Simulation summary

MS-PBEl run on SiGeSe2S2 in P21, 2 + 2 superlattice finished: hole mass (harmonic mean over directions) = 0.679 m_e
mBJ run on Ag2ScAlO4 in P2/c, 2 + 2 superlattice finished: hole mass (harmonic mean over directions) = 1.712 m_e
HSE06 run on Lu2TaNbO8 in P-1, 2 + 2 superlattice finished: hole mass (harmonic mean over directions) = 1.687 m_e
HSE06 run on tetragonal rutile tin(IV) oxide finished: hole mass (harmonic mean over directions) = 1.382 m_e
PBEsol run on CsKCeI5Br in Cm, 1 + 1 superlattice finished: hole mass (harmonic mean over directions) = 1.195 m_e
MGGAC run on Ga2AlInSe2S2 in P3m1, 1 + 1 superlattice finished: hole mass (harmonic mean over directions) = 0.635 m_e
AM05 run on CsKCAs2 in Cm, 1 + 1 superlattice (remark: doubtful) finished: hole mass (harmonic mean over directions) = 1.182 m_e
PBEsol run on ZrGeO4 in I41/amd finished: hole mass (harmonic mean over directions) = 2.347 m_e, shear modulus (Hill average) = 84.72 GPa, Young's modulus (Hill average) = 223.4 GPa, elastic constant C11 = 356.2 GPa, elastic constant C12 = 79.51 GPa, elastic constant C13 = 141.4 GPa
TPSS run on CaMgSn2O6 in Amm2, 1 + 1 superlattice (remark: doubtful) finished: hole mass (harmonic mean over directions) = 2.515 m_e
PBEsol+U run on Gd2VAsO8 in I-4m2, 1 + 1 superlattice (remark: doubtful) finished: hole mass (harmonic mean over directions) = 4.238 m_e
rSCAN run on CaPbP2 in I-42d finished: hole mass (harmonic mean over directions) = 0.523 m_e
HSE06 run on Li2Lu2Pd2SiGe in R3m, 1 + 1 superlattice finished: hole mass (harmonic mean over directions) = 0.191 m_e
LAK run on SnGeO4 in I-4m2 finished: hole mass (harmonic mean over directions) = 3.006 m_e
PBEsol run on KInS2 in C2 finished: hole mass (harmonic mean over directions) = 0.788 m_e
r2SCAN run on TiGeO4 in P21, 2 + 2 superlattice (remark: doubtful) finished: hole mass (harmonic mean over directions) = 2.980 m_e
SOGGA run on Na2SrSeS in P3m1, 1 + 1 superlattice finished: hole mass (harmonic mean over directions) = 0.805 m_e